DFT results

InMnGaCl6 (P312), spins alternating (10-11) planes
functional: vdW-DF-C09
largest spin moment on one atom: 4.437 μB